Within r2SCAN meta-GGA, a (011) slab of Au3La4Pt (space group Pmm2) (La termination above La and Pt) is found to have an electron work function of 2.73 eV.
Within r2SCAN+U, a (110) slab of MnO6Sr2Ti (space group Fm-3m) (a half layer of O termination above Sr2MnTiO2, from the bulk band edges) is found to have an IP of 6.50 eV.